## elementary step H2* + Cl* ⟶ HCl* + H* on Cl-precovered Rh(211) at 5.6 Cl per nm², 1.07 nm² surface supercell
RPBE//rev-vdW-DF2 results
Ea relative to separately adsorbed reactants: 0.79 eV
activation barrier for the back reaction starting from separately adsorbed products: 0.90 eV